an interstitial O2 molecule in amorphous InGaZnO4, at a site beside a void where it rests at charge 0 as a triplet O2 molecule, with O bonded to no metal, and O bonded to no metal by DD-PBE0 (remark: a learned potential made the glass; not checked against measurements, and a related check on crystals missed; one site in one model) => E_CBM - E(-2/0) 1.02 eV, E_CBM - E(-1/0) 1.50 eV, E_CBM - E(-2/-1) 0.54 eV